rVV10 gives monoclinic C6H18SSi2 [C2/c, #15] (P = 4 GPa) an electron effective mass of 0.79 m₀. PBEsol+D3(BJ) gives wurtzite CdSe a directional harmonic mean hole mass ⟨1/m_h*⟩⁻¹ of 0.218 m₀. As measured, it has a hole mass of 0.6 m_e. DFT (PBEsol) gives Mn13Fe3 [Amm2] (remark: doubtful) a volume per atom of 10.5 Å³ per atom. PBEsol+SOC predicts that hexagonal Co4FePt [P6/mmm, #191] ([0001]–[11-20] shear strain: +4.5%) has a calculated bandgap of 0.00 eV. DFT (r2SCAN) gives orthorhombic CaInNSr [Cmcm, #63] an E_form of -0.77 eV per atom. hybrid DFT (HSE06) predicts that fergusonite NbO4Y (-2.25% isotropic strain within the (010) plane) has a calculated bandgap of 5.25 eV. Measurements on unstrained NbO4Y (C2/c) find an optical gap of 4.1 eV (absorbance spectrum). r2SCAN+D3(BJ) gives triclinic C6H6In2F2O4 [P-1, #2] (P = 2 GPa) a volume per atom of 9.9 Å³ per atom. MACE-MPA-0 (machine-learned potential) predicts that tetragonal Au2LaLi2 [I4/mmm, #139] has a modulus of rigidity (Hill average) of 16.69 GPa, a Hill Young's modulus E_H of 44.66 GPa, a c11 of 67.66 GPa, a c12 of 42.76 GPa, a c13 of 33.49 GPa and a c33 of 61.04 GPa.